DFT results

We ran r²SCAN+SOC on TaV2Ru [F-43m] (remark: doubtful: it includes the strain energy of another functional's geometry) and found that its E_form is -0.29 eV per atom.
We ran BLYP on tetragonal intermetallic LaPdCuSn2 [#129] (remark: doubtful: it includes the strain energy of another functional's geometry) and found that its E_form is -0.51 eV per atom.
We ran LDA on Co2WSiGe [Cmcm] and found that its E_form is -0.03 eV per atom.
When tetragonal LaPd2SbP [#129] is calculated with r²SCAN+SOC, the E_form is -1.04 eV per atom.
We ran vdW-DF-C09 on tetragonal intermetallic Ti6Ru4CuRh [#139] (remark: doubtful: it includes the strain energy of another functional's geometry) and found that its E_form is -0.67 eV per atom.
We ran HSE06 on orthorhombic intermetallic Li6Zn5Sn [#71] and found that its E_form is -0.18 eV per atom.
When tetragonal intermetallic SrAuBi2 [#129] is calculated with HSE06 (remark: doubtful: it includes the strain energy of another functional's geometry), the E_form is -0.51 eV per atom.
When Ti4Ga2Sn3Ge3 [Cm] is calculated with GGA-PBEsol, the E_form is -0.39 eV per atom.
When a sheet of Ti2MnTe6 [C2/m] (1 layer) is calculated with r²SCAN+rVV10, the E_form is -0.59 eV per atom.
We ran r²SCAN on RhAl8 [I4/mmm] and found that its E_form is -0.23 eV per atom.
When hexagonal Sc3ZnGa3Ge2 (scandium zinc gallium germanide) [#189] is calculated with GGA-PBEsol, the E_form is -0.60 eV per atom.
When orthorhombic Ag2HgSiS4 [#31] is calculated with HSE06, the E_form is -0.43 eV per atom.
When orthorhombic HgZn2S3 (mercury zinc sulfide) [#44] is calculated with GGA-PBEsol, the E_form is -0.59 eV per atom.
We ran rev-vdW-DF2 on Sb4SeTe5 [R3m] and found that its E_form is -0.14 eV per atom.
When Pt2Au [I4/mmm] is calculated with BEEF-vdW (remark: doubtful: it includes the strain energy of another functional's geometry), the E_form is 0.08 eV per atom.
When rhombohedral intermetallic TiPd4Al3 [#166] is calculated with HSE06 (remark: doubtful: it includes the strain energy of another functional's geometry), the E_form is -0.95 eV per atom.